Calculated properties

formula, space group, system, functional, remark, result
hexagonal AlGa7B16, "P6/mmm, hexagonal", -, DFT-HSE06, -, DOS near E_F (about ±0.4 eV) 0.136 states/eV per atom
FeCo2PdB4, P-1, -, PET-OMat-S (machine-learned potential), -, ΔE_f -0.20 eV atom⁻¹
MgCd2Se3, Imm2, "(010) surface, 6.4 Å film", PBEsol+D3(BJ), doubtful: it includes the strain energy of another functional's geometry, E_surf 0.64 J m-2
ZrReS4, -, "neutral Re-on-Zr antisite defect in a sheet, 36-atom host supercell", DFT-PBEsol, -, E_vac − E_F 5.63 eV